Calculated properties

Task: estimate the GGA-PBE result for the sodium cobalt hydride Na5Co2H13 [Amm2].
Answer: volume 9.9 Å^3/atom

Task: estimate the r²SCAN result for the niobium gold hydride Nb3AuH3 [Pm-3n].
Answer: volume 11.3 Å^3/atom

Q: What does r²SCAN give for the La-Pd-Au-Sn compound LaPdAuSn2 [P4/nmm]?
A: The volume is 23.4 Å^3/atom.

Task: estimate the r²SCAN+U result for LiVO(PO4) [Pnma].
Answer: volume 10.5 Å^3/atom

Task: estimate the r²SCAN result for the cobalt nickel hydride Co4Ni5H [I4/mmm].
Answer: volume 9.8 Å^3/atom

Task: estimate the r²SCAN+U result for the potassium sodium manganese bromide K2NaMnBr6 [P21/c].
Answer: volume 30.7 Å^3/atom

Q: What does r²SCAN give for Li3(CN2)(N3) [Cm]?
A: The volume is 12.7 Å^3/atom.

Q: What does GGA-PBE give for the magnesium nickel silicide Mg2Ni3Si [R-3m]?
A: The volume is 13.3 Å^3/atom.